First-principles data

CuHgMn2O6 (C2/m) was studied in r²SCAN+U, where its calculated density equals 5.46 g cm⁻³ and its energy relative to competing phases equals 31 meV/atom.
Within DFT-r2SCAN, KBa3Bi4O12 (Pmm2) is found to have a net spin moment of 0.0 μ_B/atom.
the W-Ni compound WNi2 (No. 71) was studied in DFT-r2SCAN, where its formation enthalpy equals 0.0 eV per atom.
The (10-1) face of Na3Zn2SbO6 (No. 12) was studied in DFT-r2SCAN, where its surface energy γ equals 0.8 J m⁻².
Within harmonic phonons in HSE06 (as a correction to r²SCAN's), inverse spinel MgIn2O4 (No. 74) is found to have a one-dimensional root-mean-square displacement of oxygen at 298 K (HSE06) of 0.076 angstrom and a phonon band centre ω_av of O at the HSE06 level of 438 cm^-1.
The (102) face of magnesium cadmium zinc selenide Mg2CdZnSe4 (No. 121) was studied in DFT-r2SCAN, where its surface energy γ equals 0.5 J m⁻².
The (102) face of lanthanum osmium germanide LaOsGe3 (No. 107) was studied in DFT-r2SCAN, where its surface energy γ equals 1.3 J m⁻².
Within DFT-r2SCAN, the (201) face of titanium tantalum nitride Ti3TaN (No. 6) is found to have a surface energy γ of 2.2 J m⁻².
Within DFT-r2SCAN, the hafnium nickel boride Hf2Ni21B6 (No. 225) is found to have a calculated density of 9.55 g cm⁻³, an energy relative to competing phases of -14 meV/atom, an E_coh of 5.47 eV per atom and a D(E_F) of 0.65 per eV per atom.
Within DFT-r2SCAN, ordered CdTe0.75S0.25 (No. 160) is found to have a κ_L along the highest-κ direction at 300 K (r2SCAN, BTE) of 3.40 W m-1 K-1.
AgZn2BO4 (I-42m) was studied in r²SCANh, where its calculated energy band gap equals 1.8 eV.
Within Meep, on r²SCAN, the rhenium nitride Re2N (No. 194) (gap: HSE06, wavelength: 365, period: 100, width: 30, height: 250) (remark: a lower bound) is found to have a wire-grid polarizer extinction ratio at 365 nm of 66.3 dB.
Within DFT-r2SCAN, the Sc-Zn compound Sc3Zn11 (No. 71) is found to have a net spin moment of 0.0 μ_B/atom.
the barium scandium oxide Ba2Sc2O5 (No. 55) was studied in DD-r²SCANH with spin-orbit coupling, where its DD-r2SCANH minimum direct gap minus fundamental gap equals 0.15 eV.
SiTeS (No. 2) was studied in DFT-r2SCAN, where its smallest principal value of the conduction-band effective mass tensor equals 0.39 m_e, its effective electron mass m_n* in the direction of largest mass equals 2.89 m_e, its energy separation to the next conduction band at the CBM equals 1.78 eV, its smallest splitting between the lowest and next conduction bands near the conduction band minimum equals 1.32 eV, its energy separation between the CBM and the opposite-spin conduction band edge equals 0.00 eV and its smallest principal effective mass of holes equals 1.05 m_e.
the magnesium tin oxide Mg3SnO (No. 221) was studied in DFT-r2SCAN, where its Λ at κ_cum/κ_L = 0.5 (r2SCAN phonon BTE, 300 K) equals 7.0 nm and its relative weight of four-phonon processes in the scattering of heat-conducting phonons at 300 K (r2SCAN Boltzmann transport) equals 10.7 %.